{"formula": "2H-WTe2", "xc": "DFT-LDA", "remark": "doubtful: it includes the strain energy of another functional's geometry", "relative total energy (R3m phase taken as zero) [meV atom⁻¹]": -6.33}
{"formula": "GaAlP2", "sg": "P-4m2, #115", "xc": "RPA@r²SCAN", "relative total energy (R3m phase taken as zero) [meV atom⁻¹]": 2.59}
{"formula": "CuAu-ordered GaAlN2", "sg": "P-4m2, #115", "xc": "RPA@r²SCAN", "relative total energy (R3m phase taken as zero) [meV atom⁻¹]": -0.78}
{"formula": "CuAu-ordered GaAlAs2", "xc": "PET-MAD-S 1.6 (machine-learned potential)", "relative total energy (R3m phase taken as zero) [meV atom⁻¹]": 1.66}
{"formula": "GaS", "sg": "R-3m", "xc": "r²SCAN+rVV10", "relative total energy (R3m phase taken as zero) [meV atom⁻¹]": 5.60}
{"formula": "AlSe", "sg": "R-3m", "xc": "rev-vdW-DF2", "relative total energy (R3m phase taken as zero) [meV atom⁻¹]": 5.41}
{"formula": "ZnHOF", "sg": "R3m, #160", "case": "started as Cm", "xc": "SOGGA11", "relative total energy (R3m phase taken as zero) [meV atom⁻¹]": -0.07}
{"formula": "MgZnS2", "sg": "P-4m2, #115", "xc": "PET-OMAD-S+D3(BJ) (machine-learned potential)", "relative total energy (R3m phase taken as zero) [meV atom⁻¹]": -4.22}
{"formula": "3C-GeC", "xc": "GFN1-xTB (tight binding)", "relative total energy (R3m phase taken as zero) [meV atom⁻¹]": -2.78}
{"formula": "rhombohedral BS", "xc": "mBEEF", "remark": "doubtful: it includes the strain energy of another functional's geometry", "relative total energy (R3m phase taken as zero) [meV atom⁻¹]": -5.11}
{"formula": "Zn2SSe", "sg": "P3m1, #156", "xc": "PBEsol+U", "relative total energy (R3m phase taken as zero) [meV atom⁻¹]": 2.74}
{"formula": "SnHfO3", "sg": "R3m", "case": "started as R3c", "xc": "HSE06 hybrid DFT", "remark": "doubtful: it includes the strain energy of another functional's geometry", "relative total energy (R3m phase taken as zero) [meV atom⁻¹]": -0.03}
{"formula": "AlTe", "sg": "R-3m, #166", "case": "started as C2/m", "xc": "rev-vdW-DF2", "relative total energy (R3m phase taken as zero) [meV atom⁻¹]": 2.12}
{"formula": "V2GaC", "sg": "R-3m", "xc": "HSE06 hybrid DFT", "remark": "doubtful: it includes the strain energy of another functional's geometry", "relative total energy (R3m phase taken as zero) [meV atom⁻¹]": 70.43}
{"formula": "Mg2STe", "sg": "I-42d, #122", "xc": "SCAN+rVV10", "relative total energy (R3m phase taken as zero) [meV atom⁻¹]": -43.53}
{"formula": "Mo2GaC MAX phase", "sg": "P63/mmc, #194", "xc": "HSE03", "remark": "doubtful: it includes the strain energy of another functional's geometry", "relative total energy (R3m phase taken as zero) [meV atom⁻¹]": -0.24}